Simulation summary

## TiO2 (anatase, 8 f.u. cell, 4 Ce in place of Ti), single SQS, relaxed to zero stress
HSE06 on r²SCAN+rVV10 geometries results
remark: the same calculation in r2SCAN+rVV10 missed its lab check; the rutile cell is partly reconstructed; the anatase cell is probably only metastable; the anatase cell is partly reconstructed; these methods wrongly put other TiO2 phases below rutile
energy difference ΔE relative to the rutile structure: -1.0 meV per formula unit

## α-PbO2 phase of TiO2 with 2 boron in place of titanium and 1 oxygen vacancy per 12 formula units, lowest-energy config. found, stress σ = 0
r²SCAN+rVV10 results
remark: this method missed its lab check; the rutile cell is partly reconstructed; the rutile cell can't hold a distortion that may lower it; these methods wrongly put other TiO2 phases below rutile; the α-PbO2-type cell's phonons weren't tested
energy difference ΔE relative to the rutile structure: -3.4 meV per formula unit

## α-PbO2-type TiO2 with 2 Sr for Ti and 2 O vacancies in 8 formula units, lowest-energy config. found, stress σ = 0
LDA results
remark: the same calculation in r2SCAN+rVV10 missed its lab check; the rutile cell is probably only metastable; the rutile cell is partly reconstructed; functionals give different forms of the rutile cell; the α-PbO2-type cell is probably only metastable; the α-PbO2-type cell is partly reconstructed; these methods wrongly put other TiO2 phases below rutile; the α-PbO2-type cell's phonons weren't tested
energy difference ΔE relative to the rutile structure: 55.7 meV per formula unit

## α-PbO2-type TiO2 with 2 Ga and 1 Mo both substituting for Ti per 8 formula units, lowest-energy config. found, stress σ = 0
r²SCAN+rVV10 results
remark: this method missed its lab check; these methods wrongly put other TiO2 phases below rutile; the α-PbO2-type cell's phonons weren't tested
energy difference ΔE relative to the rutile structure: -42.7 meV per formula unit